DFT results

Calculations on YAl3O6 [#146] with MACE-MPA-0+D3(BJ) (machine-learned potential) yield a V/N of 9.7 A^3/atom.
Calculations on Cd2SeTe [#166] with PBE yield a V/N of 26.2 A^3/atom.